Computed values

Measurements on Zr3N4 (cubic (c-Zr3N4), I-43d) find a band gap of 1.6 eV. We ran GW (G0W0 from HSE06) on Zr₃N₄ in R3̄m and found that its calculated Eg (direct) is 1.950 eV.
When CuAlSnSe₄ in I4̄ (biaxial ε∥ = +2%, (001) plane) is calculated with HLE17, the calculated Eg (direct) is 1.270 eV.